{"compound": "the first intermediate in the aqueous cleavage of the Ga-O bond of GaCl2(H2O)-OGa(OH)2(H2O) (a cluster model of Ga2O3) by HF2⁻", "system": "3 further explicit waters, etchant at 1 mol/L, a path on which the metal first binds the new group; at this point: with the bond whole and a new group other than water on the metal", "method": "ωB97M-V/SMD//B3LYP-D4", "Ga(central)–O(leaving) Wiberg index": 0.38, "central Ga atomic charge (IAO) [e]": 1.06, "partial charge on the leaving oxygen from intrinsic atomic orbital analysis [e]": -0.82, "Wiberg bond index (WBI) for the new Ga-F bond": 0.43}